Simulation summary

formula & symmetry & case & functional & remark & result \\
\hline
YW4Cu3O12 & Im-3 & on the lattice of YCr4Cu3O12 & rMS-RPBEl & - & D(E) averaged from about 0.4 eV below to about 0.4 eV above E$_F$ 0.387 states/eV per atom \\
pyrochlore Y$_2$Ru$_2$O$_7$ & - & -2% biaxial strain in the (001) plane & DFT-r2SCAN & doubtful: the average over energy may be far from the value at the Fermi level itself, and can even change the other way & D(E) averaged from about 0.4 eV below to about 0.4 eV above E$_F$ 0.239 states/eV per atom \\
Ca$_4$Ir$_4$Ga$_2$SiGe & I4mm, #107 & - & DFT-r2SCAN & - & D(E) averaged from about 0.4 eV below to about 0.4 eV above E$_F$ 0.397 states/eV per atom \\
Ni3PdPt4Pb4 & I4mm & +1.5% biaxial strain in the (100) plane & DFT-PBEsol & - & D(E) averaged from about 0.4 eV below to about 0.4 eV above E$_F$ 0.765 states/eV per atom; E$_{strained}$ − E$_{unstrained}$ 1.759 meV/atom; average of the two in-plane principal stresses (tension taken as positive) 0.946 GPa \\
La$_6$As$_3$PSe$_2$ & C2/m, #12 & - & AM05 & - & D(E) averaged from about 0.4 eV below to about 0.4 eV above E$_F$ 0.336 states/eV per atom \\
In$_2$Sc$_3$Ga$_2$P$_7$ & I4mm, #107 & - & rMS-RPBEl & - & D(E) averaged from about 0.4 eV below to about 0.4 eV above E$_F$ 0.323 states/eV per atom \\
V$_4$AgAuS$_8$ & Cm, #8 & at 4.5 GPa & rev-vdW-DF2 & - & D(E) averaged from about 0.4 eV below to about 0.4 eV above E$_F$ 0.576 states/eV per atom \\
Y$_6$AsBi$_3$Sb$_2$ & C2, #5 & +3% uniaxial strain along [100] & DFT (LDA) & - & D(E) averaged from about 0.4 eV below to about 0.4 eV above E$_F$ 0.185 states/eV per atom \\